{"compound": "film of cubic YbHg(110) on orthorhombic RuSb₂(110)", "method": "r2SCAN+rVV10", "remark": "this method failed a lab check: work of separation", "work of separation W_sep [J/m2]": 1.64}
{"compound": "I-42d CuAlS2(110) on Pm-3m LaAlO3(110)", "method": "r2SCAN+rVV10", "work of separation W_sep [J/m2]": 1.55, "minimum atom–atom distance between film and substrate [Å]": 1.77, "dipole-induced potential shift at the interface [eV]": 1.81}
{"compound": "Fm-3m NaF(100) on Fm-3m Rb2PtCl6(100)", "method": "r2SCAN+rVV10", "work of separation W_sep [J/m2]": 0.179, "minimum atom–atom distance between film and substrate [Å]": 2.76, "dipole-induced potential shift at the interface [eV]": -0.280}
{"compound": "film of cubic RbF(100) on cubic Na₂S(111)", "method": "r2SCAN+rVV10", "work of separation W_sep [J/m2]": 0.405, "minimum atom–atom distance between film and substrate [Å]": 2.27, "dipole-induced potential shift at the interface [eV]": -1.23}
{"compound": "film of fluorite CaF₂(111) on TiO₂(101) (I4₁/amd)", "method": "r2SCAN+rVV10", "work of separation W_sep [J/m2]": 0.654, "minimum atom–atom distance between film and substrate [Å]": 2.03, "dipole-induced potential shift at the interface [eV]": -1.27}
{"compound": "film of hexagonal WS₂(0001) on cubic SrF₂(111)", "method": "r2SCAN+rVV10", "work of separation W_sep [J/m2]": 0.271, "minimum atom–atom distance between film and substrate [Å]": 2.89, "dipole-induced potential shift at the interface [eV]": 0.150}
{"compound": "film of trigonal SnS₂(0001) on trigonal BaSb₂O₆(112̄0)", "method": "r2SCAN+rVV10", "work of separation W_sep [J/m2]": 0.265, "minimum atom–atom distance between film and substrate [Å]": 2.93, "dipole-induced potential shift at the interface [eV]": -0.151}
{"compound": "film of tetragonal AlInP₂(100) [zincblende (110)] on tetragonal Ga₂Te₅(121)", "method": "r2SCAN+rVV10", "work of separation W_sep [J/m2]": 0.596, "minimum atom–atom distance between film and substrate [Å]": 2.29, "dipole-induced potential shift at the interface [eV]": -0.216}
{"compound": "R-3m SrSn2As2(0001) on Pbca ZnSb(100)", "method": "r2SCAN+rVV10", "remark": "this method failed a lab check: work of separation", "work of separation W_sep [J/m2]": 0.403}
{"compound": "R-3m HgIn(10-14) on I-42d CuGaTe2(103)", "method": "r2SCAN+rVV10", "remark": "this method failed a lab check: work of separation", "work of separation W_sep [J/m2]": 0.849}
{"compound": "film of cubic NaF(100) on cubic Li₂Te(110), coincidence cell 4", "method": "r2SCAN+rVV10", "work of separation W_sep [J/m2]": 0.320, "minimum atom–atom distance between film and substrate [Å]": 1.96, "dipole-induced potential shift at the interface [eV]": -2.19}
{"compound": "I4/mcm Hf2Ge(101) on Cmcm TiSi2(001)", "method": "r2SCAN+rVV10", "work of separation W_sep [J/m2]": 2.86, "minimum atom–atom distance between film and substrate [Å]": 2.46, "work function difference (Hf₂Ge minus TiSi₂) [eV]": -0.922}
{"compound": "I4/mcm W5Si3(100) on Fd-3m C(100), fit 2", "method": "r2SCAN+rVV10", "remark": "this method failed a lab check: work of separation", "work of separation W_sep [J/m2]": 2.67}
{"compound": "film of hexagonal MoS₂(0001) on rhombohedral SbI₃(011̄2)", "method": "r2SCAN+rVV10", "work of separation W_sep [J/m2]": 0.196, "minimum atom–atom distance between film and substrate [Å]": 3.43, "dipole-induced potential shift at the interface [eV]": 0.0408}
{"compound": "film of fcc Pt(111) on rhombohedral IrF₃(0001)", "method": "r2SCAN+rVV10", "remark": "this method failed a lab check: work of separation", "work of separation W_sep [J/m2]": 1.82}
{"compound": "P42/mnm RuO2(100) on P42/mnm TiO2(110), fit 4", "method": "r2SCAN+rVV10", "remark": "this method failed a lab check: work of separation", "work of separation W_sep [J/m2]": 0.375}
{"compound": "Fm-3m MgO(100) on R3m GeTe(11-20), fit 2", "method": "r2SCAN+rVV10", "work of separation W_sep [J/m2]": 0.339, "minimum atom–atom distance between film and substrate [Å]": 3.28, "dipole-induced potential shift at the interface [eV]": -0.319}
{"compound": "film of hexagonal TaS₂(0001) on hexagonal TaSi₂(0001)", "method": "r2SCAN+rVV10", "work of separation W_sep [J/m2]": 1.68, "minimum atom–atom distance between film and substrate [Å]": 2.30, "work function difference (TaS₂ minus TaSi₂) [eV]": 1.77}
{"compound": "Pm-3m YbHg(111) on F-43m AlSb(111)B, fit 2", "method": "r2SCAN+rVV10", "remark": "this method failed a lab check: work of separation", "work of separation W_sep [J/m2]": 1.47}
{"compound": "film of rhombohedral Al₂O₃(0001) on palmierite-type Ba₃P₂O₈(0001)", "method": "r2SCAN+rVV10", "work of separation W_sep [J/m2]": 1.53, "minimum atom–atom distance between film and substrate [Å]": 1.86, "dipole-induced potential shift at the interface [eV]": 2.31}
{"compound": "film of cubic RuSi(100) on TiSi2-type RuAl₂(111)", "method": "r2SCAN+rVV10", "work of separation W_sep [J/m2]": 3.51, "minimum atom–atom distance between film and substrate [Å]": 2.37, "dipole-induced potential shift at the interface [eV]": 0.462}
{"compound": "film of cubic MgSe(100) on orthorhombic Bi₂TeO₆(010)", "method": "r2SCAN+rVV10", "work of separation W_sep [J/m2]": 1.37, "minimum atom–atom distance between film and substrate [Å]": 2.01, "dipole-induced potential shift at the interface [eV]": -1.20}
{"compound": "film of hexagonal TaS₂(0001) on hexagonal NbN(101̄0), coincidence cell 2", "method": "r2SCAN+rVV10", "work of separation W_sep [J/m2]": 0.524, "minimum atom–atom distance between film and substrate [Å]": 3.05, "work function difference (TaS₂ minus NbN) [eV]": 0.533}
{"compound": "film of orthorhombic V₂B₃(010) on orthorhombic AlGaN₂(010) [wurtzite (10-10)]", "method": "r2SCAN+rVV10", "remark": "this method failed a lab check: work of separation", "work of separation W_sep [J/m2]": 3.02}
{"compound": "Ta(110) bonded to Al₂O₃(011̄2) (corundum type)", "method": "r2SCAN+rVV10", "remark": "this method failed a lab check: a work of adhesion's change between two substrates", "work of separation W_sep [J/m2]": 2.04, "work of adhesion Wad (at most 2γ_metal) [J/m2]": 2.04, "wetting angle [degrees]": 107}
{"compound": "film of rhombohedral Ti₂O₃(112̄0) on cubic CaO(100)", "method": "r2SCAN+rVV10", "remark": "this method failed a lab check: work of separation", "work of separation W_sep [J/m2]": 0.864}
{"compound": "film of cubic ScS(100) on cubic SrO(100)", "method": "r2SCAN+rVV10", "remark": "this method failed a lab check: work of separation", "work of separation W_sep [J/m2]": 1.24}
{"compound": "film of tetragonal PbClF(001) on rhombohedral KErS₂(0001)", "method": "r2SCAN+rVV10", "work of separation W_sep [J/m2]": 0.209, "minimum atom–atom distance between film and substrate [Å]": 3.30, "dipole-induced potential shift at the interface [eV]": 1.67}
{"compound": "film of tetragonal SrMoO₄(001) on cubic Ge(100)", "method": "r2SCAN+rVV10", "work of separation W_sep [J/m2]": 0.665, "minimum atom–atom distance between film and substrate [Å]": 1.99, "dipole-induced potential shift at the interface [eV]": -1.28}
{"compound": "Pm-3m YB6(110) on Fm-3m LiF(100)", "method": "r2SCAN+rVV10", "remark": "this method failed a lab check: work of separation", "work of separation W_sep [J/m2]": 0.701}
{"compound": "P-3m1 HfS2(0001) on P42/mmc PtS(110), fit 2", "method": "r2SCAN+rVV10", "work of separation W_sep [J/m2]": 0.440, "minimum atom–atom distance between film and substrate [Å]": 2.41, "dipole-induced potential shift at the interface [eV]": -0.771}
{"compound": "film of PbFCl-type NdSF(001) on orthorhombic CsPbBr₃(010)", "method": "r2SCAN+rVV10", "work of separation W_sep [J/m2]": 0.404, "minimum atom–atom distance between film and substrate [Å]": 2.81, "dipole-induced potential shift at the interface [eV]": 0.221}